| crystal | space group | case | functional | result |
|---|---|---|---|---|
| ilmenite-type VCuO3 | R-3 | gap: G0W0, wavelength: 589, thickness: 30 | r2SCAN+U | calculated Kane energy of the transition across the least direct gap 0.06 eV |
| UAgS3 | R-3 | - | r2SCAN | calculated Kane energy of the transition across the least direct gap 0.03 eV |
| Rh2GaFeO6 | R3 | - | r2SCAN+U | calculated Kane energy of the transition across the least direct gap 0.02 eV; calculated height of the onset of absorption above the band gap 0.08 eV; birefringence at 589 nm 0.245; refractive index at 589 nm 3.29 |
| Ba5Sn6O15 | P-3m1 | - | r2SCAN+rVV10 | calculated Kane energy of the transition across the least direct gap 2.09 eV |
| CdCsAs | P63/mmc | - | r2SCAN+rVV10 | calculated Kane energy of the transition across the least direct gap 8.81 eV |
| GaN3 | C2/c | - | r2SCAN | calculated Kane energy of the transition across the least direct gap 2.91 eV |
| Cu6Ge2HI6Br | P3m1 | - | r2SCAN | calculated Kane energy of the transition across the least direct gap 3.78 eV |
| W15Te6Se10S14 | P3 | - | r2SCAN | calculated Kane energy of the transition across the least direct gap 0.03 eV |